Calculated properties

Task: estimate the r²SCAN result for substitutional N on the O site in amorphous In-Ga-O (In:Ga = 1:1) (O site originally coordinated by two Ga at 1.88 and 1.90 Å and one In at 2.18 Å) (remark: a learned potential made the glass; not checked against measurements, and a related check on crystals missed; a single hole may be bound too weakly; one site in one model; may include the glass's own relaxation).
Answer: effective U of the defect -0.53 eV

Q: What does harmonic transition-state theory on RPBE//rev-vdW-DF2 give for HCOOH(ads) → HCOO(ads) + H(ads) on Mo(110) at a PhEt precoverage of 1.7 nm⁻² (1.75 nm² cell, PhEt: ethylbenzene) (remark: the search may have missed a lower arrangement of the layer)?
A: The log10 of the forward rate constant in s⁻¹ at 200 °C is 7.9, the log10 of the forward rate constant in s⁻¹ at 300 °C is 8.9, the log10 of the forward rate constant in s⁻¹ at 400 °C is 9.5 and the log10 k_b (s⁻¹ per site, unit coverages) at 300 °C is -2.3.

Task: estimate the HSE06 on r2SCAN+rVV10 geometries result for V/N co-substituted tetragonal HfO₂ of space group P42/nmc, with V on 6.25% of cation sites and N on 3.12% of anion sites (σ = 0, single SQS configuration, Hf₃₀V₂O₆₂N₂) (remark: not checked against measurements).
Answer: computed energy gap (counting any defect levels) 4.1 eV

Q: What does r²SCAN give for an In atom (bonded to 5 O; 3.18 Å from the defect) at interstitial H (charge -1; as H on metal; nearest metals In at 1.9 Å, In at 2.3 Å, Ga at 3.2 Å, In at 3.2 Å and In at 3.3 Å) in amorphous InGaZnO₄ with a low mass density of 5.53 g cm⁻³ (remark: such values missed their lab check, which had only other elements; a learned potential made the glass; usually not the lowest form at this charge)?
A: The C_Q(¹¹⁵In) is -127 MHz and the η (EFG) is 0.60.

Q: What does PBE0-D3(BJ)//ωB97X-D3(BJ) give for the vapor-phase conversion of In(CH₃)₃ and SiH(CH₃)₃ into InH(CH₃)₂ and Si(CH₃)₄ by exchange of ligands (remark: not checked against measurements)?
A: The H(products) − H(reactants) at 298 K is -27.7 kJ mol⁻¹.

Q: What does r2SCAN+rVV10 give for a 180° ferroelectric domain wall lying in the (101̄0) plane of wurtzite Ga₀.₉₁₇B₀.₀₈₃N (IDB*-type inversion domain wall (zigzag), one random occupation of a 216-site cell) (remark: not checked against measurements)?
A: The E_DW is 342 mJ/m² and the mean barrier for sideways motion of the flat domain wall by one step is 549 mJ/m².

Q: What does transition-state theory on rev-vdW-DF2//r2SCAN+rVV10 give for the reaction HfCl4 → HfCl3* + Cl* at a full inhibitor layer of trimethoxy(propyl)silane (bound by Si(nPr)(OMe)3 → SiC6H15O3* + ½ H2; 1.9 per nm²) on bare Ru(0001) (1.57 nm² cell, gas at 10 Pa) (remark: not checked against measurements; from a constrained structure, not a true saddle; the inhibitors move aside, over an unknown barrier; the top may be a constrained point on the way into the layer; with estimated vibrations)?
A: The E_a(from adsorbed state, 250 °C) in the Arrhenius rate law is 0.84 eV, the log10 k_fwd (k_fwd in s⁻¹, adsorbed reactant) at 250 °C is 5.4, the log10(k_rev/s⁻¹) at 250 °C is -3.1 and the log10 of the reactive uptake coefficient at 250 °C is -5.3.

Task: estimate the GGA-PBEsol result for an Al monovacancy in orthorhombic Al₂Ti (space group Cmmm, #65) (with b the longer of the a and b axes) (remark: the same calculation in r2SCAN missed its lab check on diffusion in compounds).
Answer: activation energy for migration along [100] 1.03 eV, activation energy for diffusion along a (formation + migration), stoichiometric crystal at 300 °C 2.79 eV, migration barrier along b 1.55 eV, total diffusion barrier along the b axis including defect formation, at stoichiometry and 300 °C 3.32 eV, E_m along c 1.03 eV and Q∥c (formation plus migration), stoichiometric crystal at 300 °C 2.79 eV

Q: What does r2SCAN+rVV10 give for HfCl4 adsorbed on a full inhibitor layer of iodoethane (bound by EtI → C2H4* + I* + ½ H2; 2.7 per nm²), less one molecule per cell, on W(110) (clean surface) (1.48 nm² of surface per supercell) (remark: not checked against measurements; the inhibitors move aside, over an unknown barrier; the reference layer relaxed to a lower form)?
A: The molecular adsorption energy (negative if bound) is -2.01 eV.

Q: What does r²SCAN give for the 10 O atoms (those within 4 Å of the defect) at an O vacancy (charge +2; the missing O was bonded to 4 In; nearest metals In at 2.1 Å, In at 2.2 Å, In at 2.9 Å, In at 3.0 Å and In at 3.9 Å) in amorphous In₂O₃ (a-In₂O₃) (remark: not checked against measurements; a learned potential made the glass; without the cell's charged background, about 0.2 eV higher per unit of positive charge)?
A: The mean O 1s ΔBE (initial state, same atoms, defective minus defect-free) is 0.17 eV.

Q: What does ωB97M-V//PBE0-D3(BJ) give for the gas-phase reaction Mo(thd)3 + NH3 → Mo(NH2)(thd)2 + Hthd (thd: 2,2,6,6-tetramethyl-3,5-heptanedionato) (remark: not checked against measurements)?
A: The molar enthalpy of reaction, Δ_rH_m, at 298 K is 173.5 kJ mol⁻¹, the ΔG_r at 298 K and 1 bar is 156 kJ mol⁻¹, the ΔG_r at 500 K and 1 bar is 143 kJ mol⁻¹ and the ΔG_r at 700 K and 1 bar is 129 kJ mol⁻¹.

Q: What does HSE06 on r2SCAN geometries give for an O atom (bonded to 3 In and 1 Zn; 3.09 Å from the defect) at interstitial H (charge -1; as H on metal; nearest metals Zn at 1.6 Å, Ga at 1.9 Å, Zn at 2.3 Å, Ga at 2.8 Å and Ga at 3.0 Å) in amorphous In-Ga-Zn oxide (In:Ga:Zn = 2:3:1) (remark: such values missed their lab check; a learned potential made the glass; usually not the lowest form at this charge)?
A: The ¹⁷O quadrupole coupling constant (C_Q) is -0.58 MHz.

Q: What does r2SCAN + T-matrix and Boltzmann transport give for Cr on B's site in BN (space group F-43m) (charge +1, 2 unpaired electrons, no free-carrier scattering) (remark: this method missed its lab check on dopants that give free carriers; the defect's scattering is probably a little low; leaves out scattering by the defect's spin or reorientation)?
A: The κ_L at 300 K with 1 × 10¹⁷ defects/cm³ is 811 W m⁻¹ K⁻¹, the phononic thermal conductivity at 300 K with 1 × 10¹⁸ defects per cubic centimeter is 784 W m⁻¹ K⁻¹, the lattice heat conductivity for 1 × 10¹⁹ defects per cubic centimeter at 300 K is 657 W m⁻¹ K⁻¹, the lattice thermal conductivity (LTC) with 1 × 10^20 defects/cm^3 at T = 300 K is 358 W m⁻¹ K⁻¹ and the lattice thermal conductivity (LTC) with 1 × 10^21 defects/cm^3 at T = 300 K is 117 W m⁻¹ K⁻¹.

Q: What does r2SCAN+rVV10 give for the band of the Hf-F stretch of F bonded to two Hf (mixed with the skeletal bend at Hf bonded to four F and three O; 2 modes per cell) on amorphous HfO2 with 6.7 F per nm² (1.2 nm² cell) (remark: such values missed their lab check in r2SCAN+rVV10; one small patch, and a learned potential made the glass; less sure, as it couples to atoms that were held)?
A: The ν̃_harm of the band's lowest-wavenumber component is 445 cm-1 and the harmonic wavenumber of the highest mode in the band is 466 cm-1.

Task: estimate the B2GP-PLYP-D3(BJ)//ωB97X-D3(BJ) result for the gas-phase dissociative ionization e⁻ + MoCpMe(CO)3 → MoCp(CO)3 + CH3⁺ + 2 e⁻ (remark: not checked against measurements).
Answer: minimum energy thermochemically required for the reaction at 0 K 11.74 eV

Task: estimate the transition-state theory on r2SCAN+rVV10 result for isolated Ir(ads) on biaxially strained Cu(110) (ε = −3%, compressive) (remark: not checked against measurements; the adatom is metastable, as it's lower once it enters or rearranges the surface; the adatom is partly embedded, or the surface buckles under it; the prefactor is assumed, and may be tenfold off).
Answer: jump rate per path along the easiest diffusion direction at 25 °C 5.3e+06 s⁻¹, jump rate per path along the easiest diffusion direction at 100 °C 8.4e+07 s⁻¹, jump rate per path along the easiest diffusion direction at 250 °C 2e+09 s⁻¹ and jump rate per path along the easiest diffusion direction at 400 °C 1.1e+10 s⁻¹

Task: estimate the HSE06-D3(BJ)//r2SCAN+rVV10 result for the reaction [C2H5O]* + Hf(NMe2)4 → NMe2* + [C2H5O]Hf(NMe2)3 (Hf(NMe2)4 = tetrakis(dimethylamido)hafnium) at a full inhibitor layer of ethanol (bound by EtOH + OH* → C2H5O* + H2O; 5.6 per nm²) on Cu₂O(100) with 5.6 bridging OH/nm² (model of native copper oxide) (1.43 nm² of surface per supercell) (remark: not checked against measurements).
Answer: E(separated products) − E(separated reactants) 0.58 eV

Task: estimate the r2SCAN+rVV10 result for the band of the Mo-O stretch of O bonded to Mo (mixed with the twist of NH2 bonded to Al and Mo; bend of NH bonded to three Al; the lower in wavenumber of 2 such; one mode per cell) at the reacting site after the step N-H* + MoO2Cl2 → N-MoO2Cl* + HCl on (NH₂ + H)/AlN(101̄0) at full coverage (one NH₂ atop each surface Al, one H atop each surface N) (computational cell 0.9 nm² in area) (remark: not checked against measurements; the product may have lower forms).
Answer: infrared intensity per cell for polarization perpendicular to the surface 25 km/mol

Task: estimate the HISS result for a Si dangling bond with three C neighbors and an added F atom near the polar 4H-SiC/SiO₂ interface (0.8 Å deep in 4H-SiC, interface 1, Si-face (0001) 4H-SiC/SiO₂) (remark: one site in one model; shallow levels aren't counted; a lower structure may be missing).
Answer: stable charge state across the 4H-SiC band gap 0.00 e

Task: estimate the r2SCAN+rVV10//rev-vdW-DF2 result for the reaction SiH2N(C(CH3)(NCH3))(CH3)* → SiHN(C(CH3)(NCH3))(CH3)* + H* on Sc/Si-terminated ScSi(010) (axes c < a < b) (remark: the same calculation in rev-vdW-DF2 missed its lab check; the program warned about an electronic state; no saddle, as the path falls straight to the products).
Answer: forward barrier on the proposed reaction coordinate, measured from the adsorbed reactant 0.50 eV

Q: What does r2SCAN-D4//PBE0-D3(BJ) give for the gas-phase reaction MoCl5(NHMe2) → MoCl5 + HNMe2 (remark: this method missed its lab check)?
A: The bond dissociation enthalpy, ΔH_298 is 109.8 kJ mol⁻¹.

Task: estimate the CCSD(T)//ωB97X-D3(BJ) result for the gas-phase dissociative ionization e⁻ + GaMe3(NH3) → GaMe3 + NH3⁺ + 2 e⁻ (remark: not checked against measurements).
Answer: minimum energy thermochemically required for the reaction at 0 K 10.83 eV

Task: estimate the HSE06 on r2SCAN geometries result for slip by 1/6[-1-12] on (111) in cubic PbS (lead sulfide) (space group Fm3̄m, #225) (remark: not checked against measurements; the crystal is soft or unstable, so it depends on the cell's height).
Answer: γ_usf with in-plane atomic positions held fixed and relaxation along the plane normal 322 mJ/m² and generalised stacking fault energy at complete slip, with relaxation restricted to the normal direction 313 mJ/m²

Q: What does r²SCAN give for rock salt Al0.75Sc0.25N with Mg on 4.17% of the cation sites and O on 4.17% of the anion sites (stress-free, one quasi-random Al34Sc12Mg2N46O2 cell) (remark: the same calculation in r2SCAN+rVV10 missed its lab check)?
A: The total energy difference with respect to the wurtzite phase is 188.9 meV per formula unit.